gas-phase dissociation Ru(CO)3(PMe3)⁺ → Ru(CO)2(PMe3) + CO⁺ / ωB97M-V//ωB97X-D3(BJ) (remark: not checked against measurements) / 0 K dissociation energy 9.72 eV
the gas-phase reaction Mo(OiPr)6 + NH3 → Mo(NH2)(OiPr)5 + iPrOH / ωB97M-V//PBE0-D3(BJ) (remark: not checked against measurements) / molar enthalpy of reaction, Δ_rH_m, at 298 K 57.6 kJ mol⁻¹ / G(products) − G(reactants) at 298 K and 1 bar 47 kJ mol⁻¹ / G(products) − G(reactants) at 500 K and 1 bar 38 kJ mol⁻¹ / G(products) − G(reactants) at 700 K and 1 bar 28 kJ mol⁻¹
the transition state in the aqueous cleavage of the Si-C bond of Si(CH2SiH3)(OH)2-CH2SiH3 (a cluster model of SiC or SiCO) by water, 3 further explicit waters, in pure water, direct path with no adduct; at this point: Si-O forms, Si-C breaks and 4 H transfers / B3LYP-D4/C-PCM / silicon–carbon separation along the bond to the leaving group 2.778 Å / abs(ν_imag) 252 cm⁻¹ / forming Si–O bond distance 1.704 Å / angle of the bond being formed to the leaving-group bond 169 deg
α-quartz SiO2 (P3221), C on Si's site, charge -1, spin 1/2, about C1 symmetry, nucleus: Si with 4 O at 1.60 to 1.63 Å, 2.9 Å from the atom with the most spin / PBEsol on HSE06 geometries (remark: this charge is never the stable one; the isotropic part lacks core polarization) / isotropic hyperfine interaction with the ²⁹Si nucleus -73.6 MHz / silicon-29 dipolar hyperfine coupling constant (A∥ − A_iso)/2 -4.33 MHz
HfSiO4 (I41/amd, tetragonal), Si vacancy (VSi), net magnetization 1 μB (q = -1), 2 μB (q = -2), metastable geometry for q = -2 / HSE06 + one-dimensional multiphonon theory (remark: one charge is never the lowest (negative U); a lower electronic state was found; the repulsion is overstated; such values missed their lab check badly, and real capture can be far faster) / direct multiphonon electron capture cross-section at 300 K, charge state -1 5.3e-19 cm² / direct multiphonon electron capture cross-section at 150 K, charge state -1 3.3e-20 cm² / direct multiphonon electron capture cross-section at 450 K, charge state -1 1.8e-18 cm² / electron capture coefficient Cn at 300 K by direct multiphonon capture, initial charge state -1 2.5e-12 cm³/s / activation energy of the electron capture cross-section near 300 K, charge state -1 0.09 eV
gas-phase reaction between WOCl4 and H2 yielding the addition product WH(OH)Cl4 / PW6B95-D3(BJ)//ωB97X-D3(BJ) (remark: not checked against measurements) / H(products) − H(reactants) at 298 K 82.5 kJ mol⁻¹
isolated Sc⁰–Pb⁰ atom pair, pair energy minus the sum of the isolated-atom energies, lowest state found / scalar-relativistic ωB97M-V (remark: not checked against measurements; lacks spin-orbit coupling, which matters here) / interatomic potential energy U(r) at r = 1.6 Å 18.91 eV / interatomic potential energy U(r) at r = 1.8 Å 8.189 eV / interatomic potential energy U(r) at r = 2 Å 3.189 eV / interatomic potential energy U(r) at r = 2.2 Å 0.912 eV / interatomic potential energy U(r) at r = 2.4 Å -0.463 eV / interatomic potential energy U(r) at r = 2.6 Å -1.086 eV
antiferroelectric orthorhombic (Pbca) Hf0.5Zr0.5O2 doped with nitrogen at 3.12% of the anion sites and compensated by vacancies at 1.56% of the oxygen sites, zero external stress, random alloy modelled by one Hf16Zr16O61N2 SQS / r2SCAN (remark: not checked against measurements) / energy relative to the polar o-phase (Pca2_1) -9.9 meV per formula unit
a-In–Ga–Zn–O with cation ratio In:Ga:Zn = 2:1:1, Zn atom (bonded to 5 O at 1.88 to 2.27 Å), quenched sample no. 5, free of defects / r2SCAN (remark: such values missed their lab check; a learned potential made the glass) / ⁶⁷Zn C_Q -25.0 MHz / asymmetry parameter of the nuclear quadrupole interaction 0.23
zinc-blende AlN co-doped with 4.17% Mg on the cation sublattice and 4.17% O on the anion sublattice, zero external stress, random alloy modelled by one Al46Mg2N46O2 SQS / r²SCAN+rVV10 (remark: not checked against measurements) / a-axis lattice constant 4.374 Å
isolated Cu adatom on W(110) with 25% Au in the top layer / transition-state theory on r²SCAN+rVV10 (remark: not checked against measurements; the added element's arrangement is assumed) / jump rate per path along the easiest diffusion direction at 25 °C 30 s⁻¹ / jump rate per path along the easiest diffusion direction at 100 °C 4600 s⁻¹ / jump rate per path along the easiest diffusion direction at 250 °C 1.4e+06 s⁻¹ / jump rate per path along the easiest diffusion direction at 400 °C 3.3e+07 s⁻¹
diamond (100) surface, initially bare with (2×1) symmetric dimers, with 15.8 × 10¹⁴ O atoms/cm² adsorbed, 1.01 nm² supercell / RPBE//r²SCAN+rVV10 (remark: a rebuilt layer, which a real surface needn't reach; r2SCAN+rVV10 missed its lab check on level shifts; r2SCAN+rVV10's magnetism here may be an artefact) / change in vacuum level on surface modification, aligned to the potential in the slab interior 2.77 eV
gas-phase dissociative electron attachment e⁻ + ZnMe(OH) → Zn(OH) + CH3⁻ / r²SCAN-D4//ωB97X-D3(BJ) (remark: not checked against measurements) / thermochemical reaction threshold ΔE(0 K) 3.16 eV
TaPt3 (Pmmn, orthorhombic), r²SCAN meta-GGA geometry, axes labelled b, c, a from longest to shortest / HSE06 + Boltzmann transport with a constant mean free path (remark: the same calculation in r2SCAN missed its lab check; so anisotropic that a polycrystal's value can lie far from the mean) / apparent carrier concentration from the magnitude of the mean Hall coefficient at 295 K 3.17 ×10²² cm⁻³ / Hall mobility per nanometre of carrier mean free path (T = 295 K) 1.17 cm2/V·s
reactant complex of the gas-phase ligand exchange CoCp(CO)2 + AlH3 → CoH(CO)2 + AlH2Cp, multiplicity: singlet / ωB97X-D3(BJ) / r_Al–C (bond formed during the reaction) 3.00 Å / MBO of the Al–C bond that forms in the reaction 0.09
S⁻ formation via the gas-phase ion-pair process ScS + e → S⁻ + Sc⁺ + e / PBE0-D3(BJ)//ωB97X-D3(BJ) (remark: not checked against measurements) / thermochemical reaction threshold ΔE(0 K) 9.26 eV